First-principles data

Within GGA-PBEsol, a (1 0 0)-oriented surface of monoclinic Rh3Ni7 (C2/m) (12.7 Å thick film) is found to have a work function φ of 4.6 eV.

Within DFT-LDA, a (0001) film of Ca4Pt2Pd (about 8 Å thick (on the ordered crystal's own axes), with Sr for the outermost Ca) (remark: doubtful) is found to have a work function φ of 2.5 eV.

Within rVV10, a sheet of NbMoS3Se (Cm) (2 layers) is found to have a work function φ of 5.9 eV.

Within HSE, a (0 1 0)-oriented surface of monoclinic Y6CSe5 (C2/m) (5.9 Å thick film) is found to have a work function φ of 2.7 eV.

A (1 0 0)-oriented surface of orthorhombic Ba2Sr3Pd (Immm) (6.6 Å thick film) was studied in GGA-PBEsol, where its work function φ equals 2.6 eV.

A slab model of the (0001) surface of InSn3 (slab thickness of about 11 Å) was studied in HSE (remark: doubtful: this k-mesh is coarse for a metal), where its work function φ equals 4.1 eV.

A (0 1 0)-oriented surface of monoclinic PtNi2 (C2/m) (5.5 Å thick film) was studied in HSE (remark: doubtful), where its work function φ equals 4.5 eV.

Within HSE, the (100) surface of Co2PdSi2 (P4/mbm) (9.9 Å film) (remark: doubtful: the cells may be in different spin or electronic states, so their differences needn't come from the stated change) is found to have a work function φ of 4.5 eV.

Within PBEsol+D3(BJ)-ATM, a (0001)-oriented surface of hexagonal Cu3Si (P6_3/mmc) (6.1 Å thick film) (remark: doubtful) is found to have a work function φ of 5.0 eV.

A (1 0 0)-oriented surface of tetragonal Np2Ni2In (P4/mbm) (10.5 Å thick film) was studied in GGA-PBEsol (remark: not the ground state), where its work function φ equals 3.2 eV.

The (100) surface of La2Pt2In (P4/mbm) (11.8 Å film) was studied in r²SCAN, where its work function φ equals 2.6 eV.

A slab model of the (110) surface of SnAu (roughly 15 Å in thickness, outermost Sn sites occupied by Bi) was studied in sX-LDA, where its work function φ equals 4.4 eV.

A slab model of the (10-10) surface of CaBi (roughly 13 Å in thickness, outermost Ca sites occupied by Ba) was studied in rev-vdW-DF2 (remark: doubtful), where its work function φ equals 1.8 eV.

A (10-11)-oriented surface of hexagonal ScCo6Ge4Si2 (P6/mmm) (3.7 Å thick film) was studied in vdW-DF3-opt2, where its work function φ equals 4.8 eV.

Within HSEsol, a (10-10) film of TiV2 (about 13 Å thick, with Zn for the outermost V) is found to have a work function φ of 4.0 eV.

Within HSE, a (10-10)-oriented surface of rhombohedral BaPdAg2Ga4 (R-3m) (5.1 Å thick film) is found to have a work function φ of 3.6 eV.

Within DFT-LDA, a (100) film of AuIn8Bi2 (about 8 Å thick (on the ordered crystal's own axes), with Ag for the outermost In) is found to have a work function φ of 4.3 eV.

The (010) surface of Fe5PtPdNi3 (Amm2) (3.6 Å film) was studied in HSE, where its work function φ equals 4.6 eV.

A slab model of the (110) surface of Ba2SrZn (roughly 8 Å in thickness, outermost Ba sites occupied by Ca) was studied in r²SCAN, where its work function φ equals 2.7 eV.

Within r²SCAN, a (1 1 0)-oriented surface of tetragonal Ag3Cu2 (I4/mmm) (4.0 Å thick film) is found to have a work function φ of 4.5 eV.

Within r²SCAN, a (0 0 1)-oriented surface of orthorhombic TaPt2 (Pnma) (8.5 Å thick film) is found to have a work function φ of 4.2 eV.

Within HSE, a slab model of the (110) surface of NbRh2Al (slab thickness of about 8 Å) is found to have a work function φ of 4.5 eV.

The (110) surface of TaRuCoGa (F-43m) (6.4 Å film) was studied in r²SCAN (remark: doubtful), where its work function φ equals 4.5 eV.

Within GGA-PBEsol, a (0 1 0)-oriented surface of orthorhombic Au4Al (Cmmm) (19.5 Å thick film) is found to have a work function φ of 5.1 eV.